Calculations on SiH4 adsorbed on bare Ir(111) (coverage 0.98 per nm², reacted: split into SiH (on Ir) and 3 × H (on Ir), 3 Si-H bonds opened) with RPBE yield a shortest bond from adsorbate Si to surface Ir of 2.31 Å.